Simulation summary

formula; symmetry; theory; result
Pb4SBr6; Cm; r2SCAN+rVV10; "density 6.63 g cm⁻³; decomposition energy (negative if stable) 23 meV atom⁻¹; E_coh 3.18 eV atom⁻¹"
NaTa(BO₃)₂; R3̄c; r²SCAN; total magnetic moment per atom 0.00 μ_B/atom
PrAcO₂Te; P4/nmm; r²SCAN; volume per atom 23.3 A^3/atom
Bi₂CdS₄; Fd3̄m; PBE, averaged at 300 K; avg. m_h* 1.086 m₀